| compound | case | method | remark | length of each of the 2 shortest Fe–Si contacts, counting neighbors of Fe and of its unrelaxed position [Å] | longitudinal force constant between Fe and each of the 2 nearest Si atoms neighboring it or its starting site [eV/Å²] | Fe–Si distance for the 3rd nearest Si atom among the neighbors of Fe and of its initial site [Å] | Fe–Si bond-stretching force constant (3rd closest Si atom among the neighbours of Fe and of its original site) [eV/Å²] | length of each of the 2 shortest Fe–C contacts, counting neighbors of Fe and of its unrelaxed position [Å] | longitudinal force constant between Fe and each of the 2 nearest C atoms neighboring it or its starting site [eV/Å²] |
|---|---|---|---|---|---|---|---|---|---|
| 3C-SiC | iron-for-carbon substitution, q = +1, S = 1/2, Fe displaced into an interstitial-vacancy-like configuration | HSE06 | from a small supercell, whose images affect the defect strongly | 2.09 | 15.3 | 2.12 | 12.6 | 2.20 | 3.7 |